First-principles data

We ran rev-vdW-DF2 on BuOH adsorbed on TiN(111), with a full layer of O in the places of the next N, and H on one O in three (coverage 1.08 per nm², intact) (remark: not checked against measurements; an idealized termination) and found that its adsorbate binding energy E_b (more negative = stronger binding) is -0.87 eV. We ran ωB97M-V//ωB97X-D3(BJ) on gaseous Ru(allyl)(cod) (name: (allyl)(1,5-cyclooctadiene)ruthenium) (remark: not checked against measurements) and found that its vertical ionization potential is 6.77 eV, its adiabatic ionization energy (AIE) is 6.20 eV, its vertical electron affinity EA_v is 0.83 eV, its EA (adiabatic) is 1.14 eV and its vertical detachment energy (VDE) of the anion is 1.81 eV. We ran r2SCAN on an O atom (bonded to 3 In and 1 Zn; 3.22 Å from the defect) at interstitial H (charge -1; as H on metal; nearest metals Zn at 1.7 Å, In at 1.8 Å, Ga at 2.5 Å, Zn at 3.3 Å and Zn at 3.3 Å) in amorphous InGaZnO4 (cooled at 270 K/ps) (remark: such values missed their lab check; a learned potential made the glass; usually not the lowest form at this charge) and found that its ¹⁷O QCC (C_Q) is -1.22 MHz and its quadrupolar asymmetry parameter η_Q is 0.75. When the gas-phase ion-pair formation e⁻ + acac → CH3CCHC(O)CH3⁺ + O⁻ + e⁻ (parent molecule: the neutral radical of the acetylacetonato ligand) is calculated with r2SCAN-D4//ωB97X-D3(BJ) (remark: not checked against measurements), the thermochemical reaction threshold ΔE(0 K) is 11.41 eV. We ran LDA on monoclinic P21/c HfO2 with 6.25% cation-site Er doping and 1.56% of O sites vacant for charge compensation (stress-free, Hf30Er2O63 SQS supercell, one configuration) (remark: not checked against measurements) and found that its pseudocubic short-axis length is 5.082 angstrom, its median of the three pseudocubic lattice parameters is 5.146 angstrom and its longest pseudocubic lattice parameter is 5.239 angstrom. We ran optB88-vdW//rev-vdW-DF2 on Si2Cl6/NbSi2(10-12) (Si-terminated) (remark: the same calculation in rev-vdW-DF2 missed its lab check on binding energies) and found that its harmonic ΔG_ads at 200 °C, 10 Pa is 0.64 eV, its harmonic ΔG_ads at 300 °C, 10 Pa is 0.90 eV and its harmonic ΔG_ads at 400 °C, 10 Pa is 1.16 eV. When wz-GaN with a cation-site Sc concentration of 33.3% (Ga32Sc16N48 SQS (one configuration), (0001) film strained biaxially by -2%, homogeneous +P to -P or reverse switching through the layered hexagonal structure) is calculated with LDA (remark: not checked against measurements), the switching barrier E_b is 442.7 meV per formula unit and the ΔE between final and initial polarization states, E_final − E_initial, with dopants kept on their original sites is 0.6 meV per formula unit. We ran ωB97M-V/C-PCM//B3LYP-D4 on the reaction in which H2O2 oxidizes the Si-Si bond of the silicon model cluster SiH2(OH)-SiH3 in water (stepwise oxidation mechanism, 3 additional explicit waters, etchant concentration 1 mol/L) (remark: this method missed its lab check) and found that its Gibbs free energy barrier at 25 °C (largest rise from the reactants or any preceding minimum) is 86.1 kJ mol⁻¹ and its log10 of the Eyring rate constant per bond (s⁻¹) at 25 °C and 1 M etchant is -2.3. When an isolated pair of neutral Nb and Ag atoms (lowest electronic state found, relative to the separate atoms) is calculated with scalar-relativistic MP2 (remark: not checked against measurements), the pair interaction energy at an interatomic distance of 1.6 Å is 13.53 eV, the pair interaction energy at an interatomic distance of 1.8 Å is 4.975 eV, the pair interaction energy at an interatomic distance of 2 Å is 1.292 eV, the pair interaction energy at an interatomic distance of 2.2 Å is -0.516 eV and the pair interaction energy at an interatomic distance of 2.4 Å is -1.289 eV. When aluminum substituting for silicon (Al_Si) in β-silicon nitride (total spin moment of 1 μB in the 0 charge state and 0 μB in the -1 charge state) is calculated with HSE06 (remark: from an extrapolated curve; such values missed their lab check), the Franck–Condon shift d_FC in charge state 0, from the geometry of charge state -1 is 0.71 eV and the S_HR in charge state 0, from the geometry of charge state -1 is 10. When the elementary step AlH(CH3)2Cl* + RhCl2* → AlH(CH3)Cl* + Rh(CH3)Cl2* on Al/Rh-terminated RhAl(110) is calculated with r2SCAN+rVV10//rev-vdW-DF2 (remark: the same calculation in rev-vdW-DF2 missed its lab check; a bond is so stretched that an adsorbate may be little more than its pieces; the barrier may be far too high, as the path may not begin at the reactant's lowest pose), the E_a relative to separately adsorbed reactants is 1.13 eV. When the gas-phase dissociative ionization e⁻ + SiCpMe3 → SiCpMe2⁺ + CH3 + 2 e⁻ is calculated with B2GP-PLYP-D3(BJ)//ωB97X-D3(BJ) (remark: not checked against measurements), the thermochemical reaction threshold ΔE(0 K) is 9.31 eV. When the elementary step cyclo[C(CH2CH3)CH2CH2CH2CH]* → cyclo[C(CH2CH3)CH2CH2CHCH]* + H* on the Ru(0001) surface is calculated with RPBE//rev-vdW-DF2 (remark: not checked against measurements), the reaction energy E_rxn, non-interacting separate adsorbates is -0.22 eV. We ran HSE06 on rhenium in an interstitial position (Re_i) in diamond cubic silicon (charge 0, spin 1/2, about D2 symmetry, nucleus: Si with 4 Si at 2.35 to 2.39 Å and 1 Re at 2.72 Å, 2.72 Å from the atom with the most spin, mean of 2 alike, the lower in isotropic coupling's size of 2 such) (remark: sensitive to the k-mesh) and found that its integrated spin magnetization in the atom's Voronoi volume is 0.004 electrons, its spin-up minus spin-down s occupation in the atom's PAW sphere is -0.002 electrons, its l = 1 component of the spin population in the atom's PAW sphere is -0.007 electrons and its d contribution to the site's PAW-sphere spin magnetisation is 0.004 electrons. We ran ωB97M-V//ωB97X-D3(BJ) on gaseous Bi(vinyl) (name: vinylbismuth) and found that its Bi 6p component of the MO hosting the attached electron after geometry relaxation of the anion is 90 %, its C 2p component of the MO hosting the attached electron after geometry relaxation of the anion is 8 % and its RMS orbital radius of the additional electron in the relaxed negative ion is 2.2 angstrom. We ran binary-encounter-Bethe (BEB) theory on Hartree-Fock orbitals with an ωB97M-V threshold on gaseous SnCl2(OMe2) (name: dichloro(dimethyl ether)tin) (remark: not checked against measurements) and found that its rate coefficient for ionization by electron impact (Maxwell–Boltzmann distribution, k_BT_e = 2 eV) is 4.7e-16 m³/s, its rate coefficient for ionization by electron impact (Maxwell–Boltzmann distribution, k_BT_e = 3 eV) is 3.7e-15 m³/s, its rate coefficient for ionization by electron impact (Maxwell–Boltzmann distribution, k_BT_e = 5 eV) is 2.4e-14 m³/s and its rate coefficient for ionization by electron impact (Maxwell–Boltzmann distribution, k_BT_e = 10 eV) is 1.2e-13 m³/s. We ran scalar-relativistic LDA on the sodium–hafnium neutral-atom pair in isolation (lowest-energy state found, with respect to the isolated atoms) (remark: not checked against measurements; lacks spin-orbit coupling, which matters here) and found that its pair interaction energy at an interatomic distance of 2.6 Å is -0.410 eV and its pair interaction energy at an interatomic distance of 2.8 Å is -0.624 eV. We ran r2SCAN + Landauer transport on the Cl-decorated Σ3(111)/[1-10] coherent twin GB in fcc-Cu (replacing Cu, 6.02 solute atoms per nm²) (remark: this method missed its lab check on pure metals' clean boundaries; the solute hardly binds there; the solute's site lies off the boundary plane; the solute changed the boundary's structure; the solute may have parted the grains; may not be converged) and found that its excess specific resistance relative to the clean boundary is 6.21 fΩ m², its RA product is 6.24 fΩ m², its mean electron reflectivity is 87.4 % and its Landauer conductance divided by cross-sectional area is 0.1402 ×10¹⁵ S/m². When the gas-phase reaction MoCpEt(CO)3 → MoCpH(CO)3 + C2H4 is calculated with r2SCAN-D4//PBE0-D3(BJ) (remark: not checked against measurements), the ΔH_rxn at 298 K is 56.9 kJ mol⁻¹. When CH3N(C)CH2CNC adsorbed on the Ni(111) surface is calculated with rev-vdW-DF2 (remark: this method missed its lab check), the ΔE_f (vs. CH4(g), NH3(g), H2(g)) is 6.72 eV. When an antiparallel bilayer of PtSe2 sliding from AbC AcB to AbC BaC stacking (sites lettered from the bottom, anions in capitals) is calculated with r2SCAN+rVV10 (remark: not checked against measurements), the FK-model line energy of a shear stacking boundary is 0.895 eV/nm, the tensile domain wall energy (Frenkel-Kontorova model) is 1.492 eV/nm and the tensile DW width (FK model) is 5.21 nm. When a free-standing (100) slab of tetragonal (P42/nmc) HfO2 with 8 cation layers (planes indexed in a 3.6 × 3.6 × 5.2 Å lattice, strained by -3% along both in-plane axes, bare surfaces) is calculated with one-shot HSE06 on r2SCAN+rVV10 orbitals and geometries (remark: not checked against measurements; the film left that phase as it relaxed, and what it became depends on the search), the (E_slab − N·E_bulk)/(2A), with E_bulk at the same strain as the slab is 0.994 J m-2 and the energy relative to the unstrained bulk monoclinic (P21/c) phase is 495.1 meV per cation. We ran B3LYP-D4/C-PCM with no outer waters on the [In(C4H4NO2)(H2O)5]²⁺ complex in water (octahedral, singlet, ligand bound by 1 amide N; ligand, in any protonation state: succinimidate) and found that its maximum harmonic vibrational wavenumber is 3799 1/cm. We ran DD-PBE0 on HSE06 geometries on a missing oxygen atom (v_O) in zircon (ZrSiO4) (charge -1, spin 1/2, about Cs symmetry, nucleus: Zr with 7 O at 2.11 to 2.29 Å, 3.56 Å from the atom with the most spin) (remark: not checked against measurements) and found that its ⁹¹Zr quadrupole coupling constant C_Q is -35.9 MHz. We ran rev-vdW-DF2 on CH2CCCCH2 on CsCl-structured RuSi(110), mixed Ru/Si termination (remark: this method missed its lab check) and found that its adsorption energy ΔE_ads (exothermic negative) is -2.50 eV and its formation energy (reference species: CH4(g), H2(g)) is 6.65 eV. We ran r2SCAN on an O atom (bonded to 2 In and 2 Zn; 3.21 Å from the defect) at an O vacancy holding one H (charge -1; as H on metal; the missing O was bonded to 3 In and 1 Zn; nearest metals In at 1.7 Å, In at 2.3 Å, In at 2.5 Å, In at 2.5 Å and Zn at 3.5 Å) in indium zinc oxide (amorphous, 1 In per 1 Zn) (remark: such values missed their lab check; a learned potential made the glass; it may ionize in a larger cell; metals trap two of the electrons, and in HSE06 such forms are almost never as stable as charge +1; the sign means little, as η is near 1) and found that its ¹⁷O QCC (C_Q) is 1.28 MHz and its quadrupolar asymmetry parameter η_Q is 0.97. When decomposition of adsorbed CCHCO to adsorbed CHC and adsorbed CO on the Rh(111) surface is calculated with optB88-vdW//rev-vdW-DF2 (remark: the same calculation in rev-vdW-DF2 missed its lab check), the reaction barrier measured from the adsorbed reactant is 0.55 eV. We ran a collision-limit estimate on r2SCAN-D4//PBE0-D3(BJ) on the gas-phase reaction Pd(PF3)3 → Pd(PF3)2 + PF3 (remark: not checked against measurements) and found that its upper limit of log10 k∞ (k∞ in s⁻¹) at 200 °C is 5.6, its upper limit of log10 k∞ (k∞ in s⁻¹) at 300 °C is 7.7 and its upper limit of log10 k∞ (k∞ in s⁻¹) at 400 °C is 9.2. We ran ωB97M(2)//PBE0-D3(BJ) on the gas-phase reaction Fe(CO)4(NMe3) → Fe(CO)3(NMe3) + CO (remark: this method missed its lab check; far from the other functionals; a ground state's spin is unsure) and found that its bond-breaking enthalpy at 298 K is 220.2 kJ mol⁻¹. We ran r2SCAN on an O atom (bonded to 3 Ga at 1.84 to 2.00 Å) in indium gallium oxide (amorphous, 1 In per 5 Ga) (defect-free, melt-quenched sample 1) (remark: such values missed their lab check; a learned potential made the glass) and found that its ¹⁷O QCC (C_Q) is 4.30 MHz and its quadrupolar asymmetry parameter η_Q is 0.53. When a single Mo adatom on W(110) with Zn in a quarter of its top layer is calculated with PBEsol (remark: not checked against measurements; the added element's arrangement is assumed), the minimum activation energy for surface diffusion by hopping is 1.636 eV. When tetragonal LaIr2B2C (I4/mmm) (r²SCAN geometry) is calculated with PBEsol + Boltzmann transport with a constant mean free path (remark: not checked against measurements), the transverse orbital magnetoresistance Δρ/ρ at Bλ = 100 T nm (averaged over three axes) is 0.87 %, the transverse orbital magnetoresistance Δρ/ρ at Bλ = 1000 T nm (averaged over three axes) is 20 %, the longitudinal orbital MR ratio [ρ(B) − ρ(0)]/ρ(0) at Bℓ = 100 T nm, three-axis mean is 0.39 % and the longitudinal orbital MR ratio [ρ(B) − ρ(0)]/ρ(0) at Bℓ = 1000 T nm, three-axis mean is 9.6 %.